| crystal | symmetry | functional | result |
|---|---|---|---|
| C11H10ClNO3 | P21, monoclinic | r2SCAN with spin–orbit coupling | spin-splitting energy ΔE (VB) 1 meV; energy separation of the spin-split conduction bands 0.00 meV |
| Ru3MnSc4 | I4/mmm, tetragonal | r2SCAN | PDOS(E_F) of scandium 3d orbitals per eV per atom of Sc 0.47; PDOS(E_F) of manganese 3d orbitals per eV per atom of Mn 0.35; PDOS(E_F) of ruthenium 4d orbitals per eV per atom of Ru 0.28 |
| BaPtAg2 | R3m | r2SCAN | formation energy per atom -0.36 eV per atom |
| Ag2Ba | I41/amd, tetragonal | r2SCAN | unscreened Drude ħω_p 3.59 eV; minimum principal-axis bare plasma energy ħω_p,min 3.09 eV; energy of the lowest-lying plasmon 7.22 eV; plasmonic quality factor −ε_1/ε_2 at 633 nm 0.66; percentage of solar radiation absorbed by an opaque slab 39 %; VLT (10 nm film) 42 % |
| ZrAlSi | Cmcm | r2SCAN | single-crystal elastic constant C11 214 GPa; single-crystal elastic constant C12 109 GPa; single-crystal elastic constant C13 83.2 GPa; single-crystal elastic constant C22 256 GPa; single-crystal elastic constant C23 40.8 GPa; single-crystal elastic constant C33 257 GPa |
| ordered Ba0.875Sr0.0625Ca0.0625 | P4/mmm, tetragonal | r2SCAN | saturation magnetic polarisation J_s 0.007 T; spin polarization ratio at the Fermi level 28 % |
| BaCl4 | P-1, triclinic | HSE06 | theoretical band gap E_g 3.95 eV |
| MgSc3N | Pm-3m, cubic | r2SCAN | PDOS(E_F) of scandium 3d orbitals per eV per atom of Sc 1.13; PDOS(E_F) of nitrogen 2p orbitals per eV per atom of N 0.017 |